LaRhP (I41md), element: H by r2SCAN → calculated bandgap of the H-filled structure 0.00 eV